Q: What does DFT (r2SCAN) give for Co6Fe5Ti in No. 65?
A: The plasma frequency is 4.30 eV, the Fermi-surface rms average of vF is 4.49 ×10⁵ m/s, the ρ0 × λ is 13.1 ×10⁻¹⁶ Ω m², the ωp,min is 4.18 eV, the highest plasma frequency ωp in any direction is 4.51 eV and the figure of merit ρλ along the optimal transport axis is 12.5 ×10⁻¹⁶ Ω m².

Q: What does r²SCAN+rVV10 give for Cd2BaCs3Cl9 in No. 164?
A: The average Bader charge of Cs is 0.89 e, the average Bader charge of Ba is 1.58 e, the average Bader charge of Cd is 1.24 e and the average Bader charge of Cl is -0.75 e.

Task: estimate the hybrid DFT (HSE06) result for CrInCs2Cl6 in No. 225.
Answer: max abs(m) in Cr atomic spheres 2.90 μ_B

Task: estimate the DFT (r2SCAN) result for GaZn5Ni6 in No. 10.
Answer: plasma frequency 6.12 eV, Fermi-surface rms average of vF 7.68 ×10⁵ m/s, ρ0 × λ 10.6 ×10⁻¹⁶ Ω m², ωp,min 5.16 eV, highest plasma frequency ωp in any direction 7.69 eV and figure of merit ρλ along the optimal transport axis 6.90 ×10⁻¹⁶ Ω m²

Q: What does DFT (r2SCAN) give for MgNi6Si6 in P6/mmm?
A: The position of the reflectivity dip is 410 nm and the R_min at the reflectivity dip is 41 %.

Q: What does DFT (r2SCAN) give for Sc3Ni2PdSn3 in P-62m?
A: The number of electrons in occupied 3d states per Sc atom is 1.9, the mean energy of the filled scandium 3d states measured from the Fermi level is -2.13 eV, the number of electrons in occupied 3d states per Ni atom is 8.9, the mean energy of the filled nickel 3d states measured from the Fermi level is -1.94 eV, the number of electrons in occupied 4d states per Pd atom is 9.3 and the mean energy of the filled palladium 4d states measured from the Fermi level is -4.23 eV.

Task: estimate the r²SCAN+rVV10 result for FrYbCuS3 in Cmcm.
Answer: shortest Cu–S bond length 2.26 angstrom, shortest Yb–S bond length 2.66 angstrom and shortest Fr–S bond length 3.60 angstrom

Task: estimate the DFT (r2SCAN) result for CaZnH4 in Cmcm.
Answer: hole mass parallel to the c-axis 0.47 mₑ, effective mass of holes in the b direction 0.81 mₑ and mh* (∥ a) 2.6 mₑ